- amorphous mixed oxide of indium, gallium and zinc in the atomic proportions 1:4:1, O atom (neighbours Ga at 1.85 Å (which has 3 O), Zn at 1.95 Å (4 O), In at 2.06 Å (6 O); 3.23 Å from the defect) at an O vacancy (charge 0; the missing O was bonded to 3 Ga; nearest metals Ga at 1.4 Å, Ga at 1.6 Å, Ga at 2.1 Å, Ga at 2.8 Å and Ga at 3.4 Å): r2SCAN with a full core hole (remark: such values missed their lab check; a learned potential made the glass) shift of the onset of the O K-edge absorption (relative to the same atom without the defect) -0.53 eV, shift of the centroid of the O K-edge absorption (relative to the same atom without the defect) 0.21 eV
- CH<sub>3</sub>-precovered (7.9 nm⁻²), Si-terminated TaSi<sub>2</sub>(10-12) with adsorbed SiH<sub>2</sub>I, 1.53 nm² cell: rev-vdW-DF2 (remark: this method missed its lab check on clean surfaces; the surface itself rearranges; the layer rearranges into a higher form than its reference, and a lower one may exist; an adsorbed state may be short-lived; the layer has a lower arrangement that the search missed) formation energy (against SiH4(g), HI(g) and H2(g)) -1.18 eV, change in adsorption energy from the clean surface (positive if weaker) 0.59 eV